DFT results

InGaAlP<sub>3</sub> (space group Imm2) by PBEsol+D3(BJ) (remark: doubtful) -> mean electron effective mass 0.36 electron masses
GaAlP<sub>2</sub> (space group P3m1) by optB88-vdW -> mean electron effective mass 0.35 electron masses
Al<sub>2</sub>PAs (space group P3m1) by LDA -> mean electron effective mass 0.38 electron masses
Mg<sub>2</sub>SnSiO<sub>6</sub> (space group R3) by r2SCAN -> mean electron effective mass 0.40 electron masses
cubic perovskite barium titanate, +1% uniaxial strain along [111] by PBEsol -> mean electron effective mass 0.57 electron masses [expt.: BaTiO3 (P4mm): electron mass 6.5 m_e (n-type)]
LaScO3 (space group P3m1) by PBE -> mean electron effective mass 1.04 electron masses
Li2ZrTeO6 (space group R3) by PBEsol -> mean electron effective mass 0.80 electron masses
SnGeTiSiO<sub>8</sub> (space group I-4m2), at 10 GPa by PBEsol -> mean electron effective mass 0.48 electron masses
Ba2TiSnO6 (space group Amm2) by PBEsol -> mean electron effective mass 0.41 electron masses
ZrGeSi2O8 (space group C2/m), +2.4% biaxial strain in the (001) plane, other dimensions held by PBE -> mean electron effective mass 0.40 electron masses
CuBiSCl<sub>2</sub> (space group Cmcm) by r2SCAN+D3(BJ) -> mean electron effective mass 0.46 electron masses
Pb<sub>2</sub>TiHfO<sub>6</sub> (space group P4/mmm) by LDA (remark: doubtful) -> mean electron effective mass 0.70 electron masses